First-principles data

Within HSE, the (101̄0) PdAu₃Cu₂In₃ surface [P6̄2m] (6.6 Å film) is found to have a density of states within about 0.2 eV of the Fermi energy of 0.303 states/eV per atom. the (112̄0) CoNi₂Zn surface [R3̄m] (6.3 Å film) was studied in HSE (remark: doubtful: the run may have ended in a false, metastable or unconverged electronic or spin state), where its density of states within about 0.2 eV of the Fermi energy equals 0.265 states/eV per atom, its electron spin polarization in an energy window around EF equals 9.55 % and its largest local spin magnetic moment μ_spin equals 2.358 Bohr magnetons. Within HSE, CoPt [P4/nmm] (remark: doubtful: the run may have ended in a false, metastable or unconverged electronic or spin state) is found to have a density of states within about 0.2 eV of the Fermi energy of 0.489 states/eV per atom, an electron spin polarization in an energy window around EF of -53.08 % and a largest local spin magnetic moment μ_spin of 2.277 Bohr magnetons. Measurements on CoPt (CuAuI type, P4/mmm) find an ordered moment of 1.6 μB (for Co, ordered). The (100) surface of WPd3 [Pmmn] (4.5 Å film) was studied in rev-vdW-DF2, where its density of states within about 0.2 eV of the Fermi energy equals 0.753 states/eV per atom. Within r2SCAN+D3(BJ)+SOC, the (112̄0) HfAuZn₄ surface [P6/mmm] (6.4 Å film) is found to have a density of states within about 0.2 eV of the Fermi energy of 0.408 states/eV per atom. the (110) BaSrIn surface [F4̄3m] (8.6 Å film) was studied in mTASK (remark: doubtful: the run may have ended in a false, metastable or unconverged electronic or spin state), where its density of states within about 0.2 eV of the Fermi energy equals 1.400 states/eV per atom. the (311) L12 CrPt₃ surface (3.5 Å film) was studied in vdW-DF-cx, where its density of states within about 0.2 eV of the Fermi energy equals 1.196 states/eV per atom, its electron spin polarization in an energy window around EF equals 44.40 % and its largest local spin magnetic moment μ_spin equals 3.277 Bohr magnetons. The (001) surface of marcasite-type NiSe2 [Pnnm] (9.1 Å film) was studied in vdW-DF-cx, where its density of states within about 0.2 eV of the Fermi energy equals 0.719 states/eV per atom. BaPd₂Ga [P6₃/mmc] was studied in r2SCAN+SOC, where its density of states within about 0.2 eV of the Fermi energy equals 0.453 states/eV per atom. Within mBEEF, the (001) Ni₂SnAs surface [Pmmn] (19.5 Å film) is found to have a density of states within about 0.2 eV of the Fermi energy of 0.568 states/eV per atom. Within HSE, the (101̄0) Ca₆PdBi₂ surface [P6̄2m] (14.5 Å film) is found to have a density of states within about 0.2 eV of the Fermi energy of 0.416 states/eV per atom. Within HSE12s, Y₂Ta₂C₃ [C2/m] is found to have a density of states within about 0.2 eV of the Fermi energy of 0.345 states/eV per atom.